DFT results

When PbI2 (P-3m1) is measured, the electronic permittivity is 6.1 (in the basal plane, infrared reflectivity). At the r2SCAN level, orthorhombic PbI2 (#62) shows an electronic permittivity of 6.31.

According to r2SCAN, monoclinic Ca2AgTcO6 (#14) has a density of 5.06 g/cm³, an energy above competing phases of 21 meV/atom and a cohesive energy of 5.07 eV/atom.